DFT-PBEsol gives MgCu2WN4 (I-42m) (-3% uniaxial strain along [100]) a density of states within about 0.2 eV of the Fermi level of 0.645 states/eV per atom, an energy relative to the unstrained cell of 2.489 meV/atom and a uniaxial stress, positive in tension of -2.205 GPa.

r2SCAN+SOC gives ordered InAs0.875Sb0.125 (P-4m2, No. 115) a volume of 29.3 Å³/atom.